{"formula": "BaSc4Al5", "sg": "P4/mmm", "case": "Sn dopant on an Al site (site 3 of 3), substituted fraction x = 1/20", "xc": "HSE06", "DOS near EF (about ±0.4 eV) [states/eV per atom]": 0.457}